DFT results

Compound  Space group  System  Method  Mean outward shift of the defect site's first shell of neighbours [Å]  Largest shift of a host atom [Å]
Na3BN2  P21/c, monoclinic  Va_Na^{0} (4-fold site), 24-atom cell  r2SCAN meta-GGA  0.148  0.358